| compound | symmetry | system | theory | remark | result |
|---|---|---|---|---|---|
| Ta2V2CN3 | P3m1 | (11-20)-oriented surface, 4.7 Å slab | PBEsol | - | work function 3.97 eV |
| CsRbPdSe2 | Imm2 | neutral Rb-site vacancy, 35 atoms/cell | HSE06 | doubtful: the k-mesh, or the interpolation on it, may be too coarse | computed widest gap near the Fermi level 1.773 eV |
| UPtIn | P-62m | - | LDA | - | density of states within about 0.2 eV of the Fermi level 2.320 states/eV per atom; spin polarisation near the Fermi level 81.26 %; largest spin moment on one atom 1.885 μB |
| In2Al9GeAs2Sb10 | Cm | far pair | r2SCAN | - | interaction energy of the pair (negative for attraction) 0.153 eV |
| ScTe | P63/mmc | Au substituting for Sc, 1 in 16 | r2SCAN+SOC | - | density of states within about 0.4 eV of the Fermi level 0.642 states/eV per atom |
| MnFeHfSi2 | I-4m2 | - | r2SCAN | - | lattice constant a 3.670 Å; lattice constant c 10.49 Å |
| Cd3Sn2PbAs3Sb3 | Cm | - | r2SCAN+rVV10+SOC | doubtful: it includes the strain energy of another functional's geometry | energy of mixing from CdSnAsSb and CdPbAsSb in the R3m structure -0.323 meV/atom |
| ordered Zn0.5Hg0.5As2 | F222 | - | r2SCAN | doubtful | lattice constant c 11.46 Å |